Computed values

Q: What does r2SCAN+D3(BJ) give for Sc6Se3TeO2 [C2/m]?
A: The V/N is 17.7 A^3/atom.